| formula | symmetry | theory | result |
|---|---|---|---|
| Mn5Ru | C2/m | DFT (r2SCAN) | main component Vzz of the EFG tensor at Ru 1.98 ×10²¹ V/m²; asymmetry parameter of the electric field gradient at Ru 0.50; Ru quadrupolar coupling constant CQ (absolute value) 22.0 MHz; Ru NQR frequency ν_NQR (highest line) 6.32 MHz |
| BiPd3O6 | Cmmm | DFT (r2SCAN) | main component Vzz of the EFG tensor at Bi 8.12 ×10²¹ V/m²; asymmetry parameter of the electric field gradient at Bi 0.39; Bi quadrupolar coupling constant CQ (absolute value) 82.9 MHz; Bi NQR frequency ν_NQR (highest line) 13.6 MHz |
| ZnPdP2O7 | Imma | DFT (r2SCAN) | main component Vzz of the EFG tensor at Zn -9.69 ×10²¹ V/m²; asymmetry parameter of the electric field gradient at Zn 0.07; Zn quadrupolar coupling constant CQ (absolute value) 28.6 MHz; Zn NQR frequency ν_NQR (highest line) 8.56 MHz; main component Vzz of the EFG tensor at P 4.63 ×10²¹ V/m²; asymmetry parameter of the electric field gradient at P 0.42 |
| Ba2Cu(AsO4)2 | C2/m | r²SCAN+U | main component Vzz of the EFG tensor at Ba -7.01 ×10²¹ V/m²; asymmetry parameter of the electric field gradient at Ba 0.08; Ba quadrupolar coupling constant CQ (absolute value) 40.0 MHz; Ba NQR frequency ν_NQR (highest line) 20.0 MHz; main component Vzz of the EFG tensor at Cu -8.67 ×10²¹ V/m²; asymmetry parameter of the electric field gradient at Cu 0.11 |
| Ag2BiGeSe4 | Pmn21 | r²SCAN+rVV10 | main component Vzz of the EFG tensor at Ag 10.0 ×10²¹ V/m²; asymmetry parameter of the electric field gradient at Ag 0.36; main component Vzz of the EFG tensor at Bi -74.7 ×10²¹ V/m²; asymmetry parameter of the electric field gradient at Bi 0.21; Bi quadrupolar coupling constant CQ (absolute value) 762 MHz; Bi NQR frequency ν_NQR (highest line) 127 MHz |
| Ir2PdSn4 | R-3m | DFT (r2SCAN) | main component Vzz of the EFG tensor at Pd -11.6 ×10²¹ V/m²; asymmetry parameter of the electric field gradient at Pd 0.00; Pd quadrupolar coupling constant CQ (absolute value) 186 MHz; Pd NQR frequency ν_NQR (highest line) 55.7 MHz |
| Sr2CuAuP2 | P-6m2 | DFT (r2SCAN) | main component Vzz of the EFG tensor at Sr -1.87 ×10²¹ V/m²; asymmetry parameter of the electric field gradient at Sr 0.00; Sr quadrupolar coupling constant CQ (absolute value) 13.8 MHz; Sr NQR frequency ν_NQR (highest line) 2.29 MHz; main component Vzz of the EFG tensor at Cu 10.5 ×10²¹ V/m²; asymmetry parameter of the electric field gradient at Cu 0.00 |
| Gd2RuB6 | Pbam | DFT (r2SCAN) | main component Vzz of the EFG tensor at Ru -2.88 ×10²¹ V/m²; asymmetry parameter of the electric field gradient at Ru 0.37; Ru quadrupolar coupling constant CQ (absolute value) 32.0 MHz; Ru NQR frequency ν_NQR (highest line) 9.36 MHz |
| YNi2Si | P63/mmc | DFT (r2SCAN) | main component Vzz of the EFG tensor at Si 4.20 ×10²¹ V/m²; asymmetry parameter of the electric field gradient at Si 0.00 |
| YBi3Ti3O12 | Pc | DFT (r2SCAN) | main component Vzz of the EFG tensor at Y -4.34 ×10²¹ V/m²; asymmetry parameter of the electric field gradient at Y 0.70 |
| TlPb2NpO8 | Cmmm | DFT (r2SCAN) | main component Vzz of the EFG tensor at Tl -28.9 ×10²¹ V/m²; asymmetry parameter of the electric field gradient at Tl 0.61; main component Vzz of the EFG tensor at Pb -13.2 ×10²¹ V/m²; asymmetry parameter of the electric field gradient at Pb 0.52 |
| Rh5Ga4Sn | P4/mmm | DFT (r2SCAN) | main component Vzz of the EFG tensor at Sn -11.4 ×10²¹ V/m²; asymmetry parameter of the electric field gradient at Sn 0.00 |